Calculated properties

formula & system & theory & remark & nuclear quadrupole interaction constant C_Q(¹¹⁵In) [MHz] \\
\hline
InGaZnO$_4$ in the amorphous state & In atom (bonded to 6 O; 3.91 Å from the defect) at interstitial H (charge +1; as a hydroxyl; nearest metals Zn at 2.4 Å, Zn at 2.5 Å, Zn at 2.6 Å, In at 2.7 Å and Zn at 2.9 Å) & LAK on r2SCAN geometries & such values missed their lab check, which had only other elements; a learned potential made the glass; includes a lasting rearrangement of the glass & -168 \\